crystal, system, functional, remark, result
the reaction Al(N(CH3)2)I* → AlI* + N(CH3)2* on Al-terminated Al3Ti(110), -, optB88-vdW//rev-vdW-DF2, the same calculation in rev-vdW-DF2 missed its lab check, activation barrier from the adsorbed reactant 0.99 eV
"hexagonal SiC (4H, P6₃mc) with 1.3×10²¹ Ga atoms/cm³ occupying 2.78% of the Si positions", "ordered array of neutral impurities on hexagonal (h) sites, 4 nearest-neighbor C, pure host's r2SCAN lattice, local symmetry 3m, spin-orbit coupling neglected", HSE06 on r2SCAN geometries, "not checked against measurements; another form is close in energy, and other methods may prefer it", Fermi level below the valence band edge (undoped host with as many holes in rigid bands) 0.204 eV; density of states at the Fermi level (undoped host with as many holes in rigid bands) 9.9e+21 per eV per cm³